Calculated properties

| Compound | Symmetry | System | Functional | Remark | Result |
|---|---|---|---|---|---|
| Pd2AuBi intermetallic | Pmma | - | r²SCAN+rVV10 | with spin-orbit coupling | signed distance to the hull of all other phases (positive above) 88 meV/atom |
| CrB-type HfAl | Cmcm | (001) surface | DFT-PBEsol | - | E_vac − EF 4.00 eV |